First-principles data

1. Y$_2$Sc$_2$InGa$_2$N$_7$ in Imm2: PBEsol cell volume per atom 11.8 A^3/atom